RaPtCl6 in R-3m was studied in BEEF-vdW, where its bulk modulus equals 17 GPa.
Within HISS, the Ni-Cu-Al compound Ni3CuAl2 in P3m1 is found to have a volume of 11.9 Å³/atom.